Calculations on the band of the symmetric Si-Cl stretch of Cl bonded to Si (mixed with the skeletal bend at Si bonded to two Cl, O and Si; the 3rd highest in wavenumber of 3 such; one mode per cell) at the reacting site before the step O-H* + O-Si(SiCl3)Cl2* → (O)2Si(SiCl3)Cl* + HCl (earlier: Si2Cl6 binds at O-H and loses Cl as HCl; SiCl3 = trichlorosilyl) on a-InGaZnO4 with 6.9 surface OH sites per nm² (cell covering 1.2 square nanometres) with rev-vdW-DF2 (remark: one small patch, and a learned potential made the glass) yield an average length of the stretching bonds of 2.068 Å.
With PBEsol, we obtain for the band of the O-H stretch of OH bonded to Al (2 modes per cell) at the reacting site before the step Al-O-H* + Hf(NMe2)4 → Al-O-Hf(NMe2)3* + HNMe2 (earlier: AlMe3 monomer binds at O-H and loses Me as CH4, then H2O replaces the grafted group's Me with OH, releasing CH4 (twice)) on hydroxylated α-cristobalite SiO2(101) (single silanols, 4.9 OH/nm²) (cell covering 1.6 square nanometres) an average length of the stretching bonds of 0.967 Å.
Calculations on the band of the N-C stretch of CH2 bonded to C and N (the 4th highest in wavenumber of 4 such; one mode per cell) at the reacting site after the step Hf(NEtMe)4 → Hf(NEtMe)3* + NEtMe* on clean β-Si3N4(0001) surface (cell covering 1.5 square nanometres) with PBEsol (remark: the product may have lower forms) yield an average length of the stretching bonds of 1.499 Å.